Computed values

Within HSE, CuScSnS3 (#36) is found to have a calculated band gap of 1.96 eV.
Within r²SCAN, BaZr2F10 (#15) is found to have an electron mass (at 11° from a) of 1.9 m_e and an electron mass (at 11° from the normal to the ab plane) of 4.8 m_e.